DFT results

Within DFT-PBEsol, ZrO2 (polar orthorhombic Pca2₁) doped with Ca on 6.25% of the cation sublattice and charge-balanced by vacancies on 3.12% of O sites ((001) film at 0% biaxial strain, one quasi-random Zr30Ca2O62 cell, uniform polarization reversal with oxygen crossing the cation planes, through Pbcm) (remark: the same calculation in r2SCAN+rVV10 missed its lab check; the polar phase is strongly distorted; real films switch at far lower fields) is found to have an ideal coercive field from the steepest point of the switching energy profile, forward of 15.9 MV/cm and an intrinsic switching field from the maximum slope of the energy path, backward of 19.4 MV/cm. Within DFT-r2SCAN, a near-interface V_O–F defect in the Al2O3/GaN(0001) stack (1.1 Å into the amorphous Al2O3 from interface 1, the Ga face, (0001), of GaN against Al2O3) (remark: one site in one model; includes a wider rearrangement of the stack; a lower structure may be missing; not checked against measurements) is found to have a F binding energy (positive if bound) relative to interstitial F 5.2 Å into amorphous Al2O3, Fermi level at the VBM of GaN of 1.77 eV and a F binding energy (positive if bound) relative to interstitial F 5.2 Å into amorphous Al2O3, Fermi level at mid-gap of GaN of 1.77 eV. SiH4* → SiH3* + H* on Co/Si-terminated CoSi(100) with 1.3 iPr-amd per nm² (1.56 nm² cell, iPr-amd: N,N'-diisopropylacetamidinate) was studied in rev-vdW-DF2 (remark: not checked against measurements; it may split as it lands), where its energy change of the surface reaction, each species adsorbed on its own equals -0.47 eV. The Pt interstitial in c-elemental silicon (net spin 1 μB at charge +1 and 0 μB at charge 0) was studied in DFT-r2SCAN (remark: one charge would lose its carrier to a band; depends on the cell's size; from an extrapolated curve; such barriers missed their lab check, and real ones can be far lower), where its Eb,p (classical, CC diagram, q = 0 before capture) equals 0.08 eV. Substitutional Mn on the B site in cubic boron nitride (F-43m) (in the growth that favours it most, with chemical potentials relative to the elements of -0.43 eV for Mn and -1.6 eV for B) was studied in r2SCAN with HSE06 band edges (remark: not checked against measurements), where its E_f(q = +2, EF = E_VBM) equals 2.39 eV, its E_f(q = +1, EF = E_VBM) equals 3.27 eV, its E_f(q = 0, EF = E_VBM) equals 5.57 eV, its E_f(q = -1, EF = E_VBM) equals 8.87 eV and its midgap formation energy equals 5.57 eV. An O atom (of a hydroxyl; neighbours Zn at 2.20 Å (which has 4 O), In at 2.24 Å (6 O), In at 2.26 Å (5 O); H at 0.968 Å; 0.97 Å from the defect) at interstitial H (charge -1; as a hydroxyl; nearest metals In at 2.6 Å, Zn at 2.6 Å, In at 2.7 Å, Ga at 2.8 Å and Ga at 3.0 Å) in amorphous indium gallium zinc oxide with an atomic ratio of In:Ga:Zn = 3:2:1 was studied in DFT-r2SCAN (remark: such values missed their lab check; a learned potential made the glass; it may ionize in a larger cell; metals trap two of the electrons, and in HSE06 such forms are almost never as stable as charge +1), where its ¹⁷O quadrupole coupling constant (C_Q) equals -7.07 MHz and its EFG asymmetry parameter η equals 0.41. Substitutional Co on the Si site in orthorhombic dinickel silicide (Pnma) was studied in RPBE on r2SCAN geometries (remark: not checked against measurements), where its Co impurity formation energy, referenced to bulk Co and bulk Si equals 1.83 eV. Within HSE06 on r2SCAN geometries, an O atom (bonded to 3 Ga; 2.38 Å from the defect) at interstitial H (charge -1; as H on metal; nearest metals Ga at 1.6 Å, Ga at 1.6 Å, Ga at 2.9 Å, Ga at 3.0 Å and Ga at 3.3 Å) in amorphous GaZnO_x (Ga/Zn = 5/1) (remark: such values missed their lab check; a learned potential made the glass; usually not the lowest form at this charge) is found to have a ¹⁷O quadrupole coupling constant (C_Q) of 5.76 MHz. Within RPBE on r2SCAN geometries, solute Pd atoms in tetragonal iridium dioxide (P42/mnm) (rich limits set by the pure elements or spontaneous vacancies, ignoring other compounds) (remark: not checked against measurements) is found to have an Ir-rich equilibrium activation enthalpy of interstitial diffusion, with its most stable site as the zero of energy of 4.12 eV and an O-rich equilibrium activation enthalpy of interstitial diffusion, with its most stable site as the zero of energy of 5.95 eV. Within HSE06 on r2SCAN geometries, an O atom (bonded to 3 Ga; 3.98 Å from the defect) at an O vacancy holding two H (charge 0; as two H on metals; the missing O was bonded to 3 Ga; nearest metals Ga at 1.9 Å, Ga at 2.3 Å, Ga at 2.7 Å, Ga at 3.0 Å and Ga at 3.3 Å) in amorphous In-Ga oxide (In:Ga = 1:2) (remark: such values missed their lab check; a learned potential made the glass; includes a lasting rearrangement of the glass) is found to have a ¹⁷O quadrupole coupling constant (C_Q) of 4.93 MHz. Within PBEsol on HSE06 geometries, substitutional Ag on the Si site in alpha-quartz silicon dioxide (P3221) (charge +1, spin 1, about C1 symmetry, nucleus: O with 1 Si at 1.63 Å and 1 Ag at 1.89 Å, 3.15 Å from the atom with the most spin) (remark: a lower, rearranged state exists; may be spin-contaminated) is found to have an a_iso(¹⁷O) of -4.74 MHz, a uniaxial hyperfine constant b of the oxygen-17 nucleus (A∥ = a + 2b) of 7.33 MHz, a ¹⁷O CQ of -6.49 MHz and an integrated spin magnetization in the atom's Voronoi volume of 0.117 electrons. Within HSE06 on r2SCAN geometries, an In atom (bonded to 6 O; 3.75 Å from the defect) at interstitial H (charge -1; as H on metal; nearest metals Zn at 1.6 Å, In at 1.8 Å, Zn at 2.4 Å, Zn at 2.9 Å and Zn at 3.1 Å) in amorphous InZnO_x (In/Zn = 1/2) (remark: such values missed their lab check, which had only other elements; a learned potential made the glass; usually not the lowest form at this charge; the sign means little, as η is near 1) is found to have a ¹¹⁵In C_Q of 129 MHz. Within ωB97X-D3(BJ), the reactant complex (RC) of the protolysis Al(C2H5)(OH)2(g) + H2O(g) → Al(OH)3(g) + C2H6(g) (singlet) is found to have an Al-C internuclear distance for the bond broken in going from reactants to products of 1.96 Å, a Mayer bond order for the aluminum–carbon bond that undergoes cleavage in the reaction of 1.01, a H-O internuclear distance for the bond broken in going from reactants to products of 0.97 Å, a Mayer bond order for the hydrogen–oxygen bond that undergoes cleavage in the reaction of 0.94, an Al–O distance (bond formed in the reaction) of 1.99 Å and an Al-O Mayer bond order (bond formed by the reaction) of 0.51. Within DFT-r2SCAN, an additional phosphorus atom in the amorphous Ta40W35Si25 matrix (relaxed from the largest voids, mean over sites) (remark: this method missed its lab check; a learned potential made the glass; the glass settled further at some sites; single hops understate the barrier to diffusion) is found to have a lowest barrier for a single hop of 1.22 eV and a solution energy at the transition state of the lowest-barrier hop (bulk P reference) of 0.60 eV. an O vacancy near the interface of amorphous Al2O3 on monolayer MoS2 (4.8 Å into the amorphous Al2O3 from interface 2, at a site bonded to 3 Al, Fermi level at the VBM of monolayer MoS2, against O2 molecules) was studied in r2SCAN+rVV10 (remark: one site in one model; a lower structure may be missing; not checked against measurements), where its formation energy (q = +2) equals 1.60 eV. CH2NCCH* dissociating to CHCN* + CH2* on Al/Cu-terminated η2 CuAl(001) in the b < c < a axis convention was studied in r2SCAN+rVV10//rev-vdW-DF2 (remark: the same calculation in rev-vdW-DF2 missed its lab check), where its reaction barrier measured from the adsorbed reactant equals 1.30 eV and its transition-state energy referenced to the vapour-phase reactant equals -2.40 eV. Within HSE06 on r2SCAN geometries, a Zn atom (with a share of the trapped electrons; neighbours O at 2.01, 2.14 and 2.19 Å; nearest metal Zn at 2.46 Å; 1.97 Å from the defect) at an O vacancy (charge 0; the missing O was bonded to 4 Zn; nearest metals Zn at 1.7 Å, Zn at 1.8 Å, Zn at 2.0 Å, Zn at 3.1 Å and Zn at 3.3 Å) in amorphous GaZnO_x (Ga/Zn = 1/2) (remark: such values missed their lab check; a learned potential made the glass) is found to have a nuclear quadrupole coupling constant C_Q of ⁶⁷Zn of 31.3 MHz and an EFG asymmetry parameter η of 0.73. a wurtzite-phase Al0.67Sc0.33N (0001) layer between two grounded Ti-terminated TiN (111) contacts (8 cation planes thick, ordered alloy with zigzag chains of the rarer cation, rock-salt TiN strained to fit the film, abrupt single-domain model, with Pt in place of the metal of the electrode's first plane at its top interface, polarized toward the top interface, at the interface that the polarization points toward) was studied in r2SCAN+rVV10 (remark: not checked against measurements; the electrode is strained by up to 5.6%; an electrode reconstructed), where its number of contacts per unit area between film Sc and electrode Pt atoms equals 14.5 per nm², its closest Sc(film)···Pt(electrode) contact equals 2.52 Å and its average Sc–Pt contact length (Sc in the film, Pt in the electrode) equals 3.08 Å. Interstitial N in trigonal Te (P3121) was studied in DFT-HSE06 (remark: an unsure finite-size correction; a lower state may be missing; unreliable, as a larger cell changes the relaxation energy greatly; this method missed its lab check on levels), where its Franck-Condon shift dFC for capture of an electron by a center of charge 0 equals 0.48 eV. Within r2SCAN on r2SCAN+rVV10 geometries, an N atom (bonded to 2 C and Zr, and to Si of the surface; one of 2 alike) of intact adsorbed ZrCp(NMe2)3 on clean NiSi(010) (Pnma setting, b the shortest axis) (coverage 0.44 per nm²) (remark: the thin slab distorts; the surface is metastable, as it has a lower form; partly dissociated, with a bond stretched by over 18%) is found to have a Bader charge on N in the ground state of -1.48 e, a net Bader charge of the core-ionized nitrogen atom, core-hole charge included of -1.33 e, an adsorbate's uptake of Bader electrons in response to core ionisation (overstates the charge transfer) of 0.48 and a difference between the highest and lowest initial-state N 1s shifts of like atoms of 0.16 eV. Within DFT-PBEsol, Cl diffusion along the coincidence interface of Cu(001) with TiN(001) (matched at 13:9 surface cells, rotated by 33.7°, TiN strained by 1.5% and 1.5%) (remark: the same calculation in r2SCAN missed its lab check; an idealized interface) is found to have a diffusion activation energy along [110], including any defect formation of 0.92 eV and a diffusion activation energy along [-110], including any defect formation of 0.92 eV. Within RPBE//rev-vdW-DF2, atomic N adsorbed on Ir(111) precovered with 1.9 (EtCp) per nm² (1.61 nm² cell) (remark: the same calculation in rev-vdW-DF2 missed its lab check on clean surfaces; the clean surface's cell may differ in width) is found to have an adsorption energy difference from the bare surface (positive if weaker) of 0.23 eV. An O atom (neighbours Zn at 1.96 Å (which has 3 O), Ga at 2.03 Å (3 O), In at 2.13 Å (5 O), Zn at 2.19 Å (4 O); 2.96 Å from the defect) at an O vacancy (charge 0; the missing O was bonded to 2 In, 1 Ga and 1 Zn; nearest metals Ga at 1.6 Å, In at 1.9 Å, Zn at 2.3 Å, In at 2.7 Å and Ga at 3.0 Å) in amorphous indium gallium zinc oxide with an atomic ratio of In:Ga:Zn = 1:1:2 (1 eV broadening, energy scale calibrated to ZnO's measured peak) was studied in r2SCAN with half a core hole (remark: such values missed their lab check; a learned potential made the glass; includes a lasting rearrangement of the glass), where its O K-edge onset energy (σ = 0.25 Mb) equals 531.31 eV, its normalized first moment of the O K-edge XAS spectrum over 528–548 eV equals 538.37 eV, its 1st peak energy in O K-XANES (of 2 peaks) equals 532.9 eV and its O K-edge XAS peak position (peak 2 of 2) equals 536.5 eV. N on O's site next to N on O's site in Si2N2O (Cmc21) (charge +2, atom: N with 1 N at 1.27 Å and 2 Si at 1.95 Å, part of the defect) was studied in DFT-r2SCAN, where its ground-state Bader charge of N equals -0.84 e.